Calculated properties

| compound | space group | system | method | result |
|---|---|---|---|---|
| Cs1 Ni3 Te4 | No. 191 | NM calculation | r2SCAN+rVV10 | energy of formation -0.3 eV/atom |
| C1 Ga8 | No. 42 | - | r²SCAN | density 5.75 g/cm³; energy above competing phases 34 meV/atom; cohesive energy 3.34 eV/atom; states at Fermi level 0.14 per eV per atom |